Calculated properties

[r2SCAN+rVV10] bare RuO2(110), etch step *Ru + *OH + HCl(g) → *Ru-Cl + H2O(g) (HCl turning OH into H2O; once the site has reacted with 1 HCl), 1.18 nm² cell (remark: r2SCAN+rVV10's magnetism here may be an artefact): new ruthenium–chlorine bond length in the product = 2.28 Å